Simulation summary

KBaSnNbO₆ (F-43m, no. 216)
functional: DFT (r2SCAN)
bulk modulus B0: 173 GPa

S phase (MgCuAl₂), (112) facet
functional: DFT (r2SCAN)
E_vac − EF: 4.21 eV

Nb₅WOs₂(10-14) surface (P3₁21, no. 152)
functional: DFT (r2SCAN)
E_surf: 3.07 J/m²

CoIrP₄(100) surface (P2₁, no. 4), without spin polarization
functional: DFT (r2SCAN)
E_surf: 1.28 J/m²